DFT results

When an unsaturated bond on a Ge atom bonded to three other Ge atoms, close to the interface of SiO2 on Ge(001) (0.7 Å into the Ge from interface 1, total charge 0, reaction: Ge• + HCl → Ge-Cl + H) is calculated with r2SCAN meta-GGA (remark: one path at one site in one model; the released atom ends up bonded, not free; an end point may not be fully relaxed; the reactants have a lower arrangement; not checked against measurements), the ΔEIS vs. DB⁰ + HCl(g) is 0.62 eV.